{"formula": "monoclinic K2CaHfSe4", "sg": "P2/m", "xc": "r2SCAN+rVV10", "formation energy per atom [eV atom⁻¹]": -1.76}
{"formula": "Co5Mo7N12", "sg": "R-3", "xc": "r2SCAN", "formation energy per atom [eV atom⁻¹]": -0.37}
{"formula": "SrZnB4", "sg": "Cmmm", "xc": "r2SCAN+rVV10", "formation energy per atom [eV atom⁻¹]": -0.04}
{"formula": "rhombohedral Cs3Au3Sb2", "sg": "R-3m", "xc": "r2SCAN", "formation energy per atom [eV atom⁻¹]": -0.58}
{"formula": "monoclinic Li3Zn2SbO6", "sg": "C2/m", "xc": "r2SCAN", "formation energy per atom [eV atom⁻¹]": -1.88}
{"formula": "cubic Sr3Tb2Si3O12", "sg": "Ia-3d", "xc": "r2SCAN", "formation energy per atom [eV atom⁻¹]": -3.41}
{"formula": "trigonal Ni5MnO6", "sg": "P-3m1", "xc": "r2SCAN+U", "formation energy per atom [eV atom⁻¹]": -1.35}
{"formula": "hexagonal CaNi4Cu", "sg": "P-6m2", "xc": "r2SCAN", "formation energy per atom [eV atom⁻¹]": -0.09}